Crystal, Space group, Theory, Average Bader volume of Mn [Å^3], Average Bader volume of Rh [Å^3]
Mn3Rh13, Amm2, DFT-r2SCAN, 10.2, 14.5